DFT results

[hybrid DFT (HSE06)] triclinic PbBiAsSe5 [P-1] (remark: doubtful): hole conductivity effective mass (directional harmonic mean) = 0.715 m0
[rev-vdW-DF2] PTeF3 [Pmn21], at 8 GPa: hole conductivity effective mass (directional harmonic mean) = 0.744 m0
[DFT (PBEsol)] rhombohedral B5AlN4As2 [R3]: hole conductivity effective mass (directional harmonic mean) = 0.436 m0, optical transition energy (median) = 6.342 eV
[r2SCAN+D3(BJ)] tetragonal PCl5 [P4/nmm]: hole conductivity effective mass (directional harmonic mean) = 1.919 m0
[PBEsol+D3(BJ)] orthorhombic KHS [Pmc2_1] (remark: doubtful): hole conductivity effective mass (directional harmonic mean) = 4.164 m0
[DFT (PBEsol)] Na3Ba3Sb2Bi [P-62m], at 3 GPa: hole conductivity effective mass (directional harmonic mean) = 0.194 m0
[HSE06+D3] C10H6O2 [P-1] (remark: doubtful): hole conductivity effective mass (directional harmonic mean) = 1.804 m0
[DFT (PBEsol)] Cs2ScAlC4O12 [P-1] (remark: doubtful): hole conductivity effective mass (directional harmonic mean) = 3.548 m0
[rev-vdW-DF2] rhombohedral SiCl3 [R-3]: hole conductivity effective mass (directional harmonic mean) = 2.396 m0
[DFT (r2SCAN)] trigonal Ba2SnTe3 [P-3m1] (remark: doubtful): hole conductivity effective mass (directional harmonic mean) = 0.748 m0
[rVV10] rhombohedral COTe [R3m]: hole conductivity effective mass (directional harmonic mean) = 1.407 m0, shear modulus (VRH average) = 5.03 GPa, modulus of elasticity (Hill average) = 12.72 GPa, elastic modulus C11 = 12.66 GPa, elastic modulus C12 = 5.00 GPa
[DFT (r2SCAN)] orthorhombic Cu2CdSiTe4 [Ama2], +2.25% shear deformation between [100] and [010]: hole conductivity effective mass (directional harmonic mean) = 0.201 m0, E_strained − E_unstrained = 0.692 meV/atom, shear stress τ = 0.349 GPa
[HSE06+D3] cubic C4H12Br4FeP [F-43m], at a pressure of 1.5 GPa: hole conductivity effective mass (directional harmonic mean) = 0.940 m0, maximum spin magnetic moment on a single atom = 3.935 μ_B
[DFT (r2SCAN)] trigonal Ga4Al2As3P3 [P3m1]: hole conductivity effective mass (directional harmonic mean) = 0.229 m0, shear modulus (VRH average) = 50.93 GPa, modulus of elasticity (Hill average) = 126.4 GPa, elastic modulus C11 = 158.5 GPa, elastic modulus C12 = 47.77 GPa
[DFT (PBEsol)] monoclinic Cd3Mg2STe4 [Cm] (remark: doubtful): hole conductivity effective mass (directional harmonic mean) = 0.280 m0
[rVV10] C14H8N2Se3 [Pca21] (remark: doubtful): hole conductivity effective mass (directional harmonic mean) = 4.112 m0
[rSCAN] Ba2BiSb3O8 [Cm] (remark: doubtful): hole conductivity effective mass (directional harmonic mean) = 1.726 m0
[DFT (r2SCAN)] Cs4ZnCdSb2H2 [Pm], +1% uniaxial strain along [001], other dimensions held (remark: doubtful): hole conductivity effective mass (directional harmonic mean) = 0.404 m0
[rVV10] hcp Ar [P63/mmc] (remark: doubtful): hole conductivity effective mass (directional harmonic mean) = 2.537 m0
[DFT (r2SCAN)] InGa4PAs4 [R3m]: hole conductivity effective mass (directional harmonic mean) = 0.149 m0
[r2SCAN+D3(BJ)] monoclinic SrBi2O4 [C2/m], at a pressure of 1 GPa (remark: doubtful): hole conductivity effective mass (directional harmonic mean) = 1.654 m0
[AM05] tetragonal K2LaNb5O15 [P4/mbm], -1.2% equibiaxial strain in (001): hole conductivity effective mass (directional harmonic mean) = 2.348 m0
[DFT (PBEsol)] orthorhombic Ca3ScNP2 [Immm] (remark: doubtful: the gap is so narrow that the bands may be inverted): hole conductivity effective mass (directional harmonic mean) = 0.211 m0
[MS1] C4H6I2N2Zn [Cmcm] (remark: doubtful): hole conductivity effective mass (directional harmonic mean) = 1.260 m0